silicon carbide in P6$_{3}$mc, #186, substitutional Cl on the C site at the Si core of the basal 30° Shockley partial dislocation, 4H polytype, Burgers vector 1/3⟨1-100⟩, line along ⟨11-20⟩, glide plane (0001), core structure: glide set, with its core atoms paired along the line, one defect per 12.3 Å of line by HSE06 on r²SCAN geometries (remark: the same calculation in r2SCAN missed its lab check in Si) → binding energy to the dislocation (positive if they attract, charge +3) 0.96 eV, binding energy to the dislocation (positive if they attract, charge +2) 1.03 eV, binding energy to the dislocation (positive if they attract, charge +1) 1.50 eV, binding energy to the dislocation (positive if they attract, charge 0) 1.47 eV, binding energy to the dislocation (positive if they attract, charge -1) 1.47 eV